LiHg2TlSe4 in I-42m by r2SCAN => cell volume per atom 28 Å³/atom